Simulation summary

Q: What does r2SCAN with independent particles and HSE06's gap give for K2Se5 (C2/m) (gap: HSE06, wavelength: 589, thickness: 100)?
A: The spread in the absorption edge across light polarizations is 0.58 eV, the α(589 nm) is 22.24 per μm, the photovoltaic efficiency limit for an absorber thickness of 100 nm is 17.9 % and the high-frequency dielectric constant ε∞ in the independent-particle approximation is 9.49.